{"compound": "Na2SnGeCl6", "space_group": "R3", "system": "-1.5% uniaxial strain along [1-100]", "method": "GGA-PBEsol", "cell volume per atom [Å3/atom]": 27.5}
{"compound": "LaPd4In2", "space_group": "I4/mmm", "method": "HSE06", "electronic DOS in a window of about ±0.2 eV centered on the Fermi energy [states/eV per atom]": 0.385}
{"compound": "D022 NbAl3", "system": "-1.6% biaxial strain in the (110) plane", "method": "r²SCAN", "remark": "without LO-TO splitting", "highest phonon wavenumber at q = 0 (without LO–TO splitting) [cm-1]": 395}
{"compound": "Mg2Pd2Ga", "space_group": "Immm", "method": "r²SCAN", "remark": "doubtful", "wavenumber of the lowest-lying optical phonon at the Brillouin zone centre (negative if imaginary) [cm-1]": 69.12}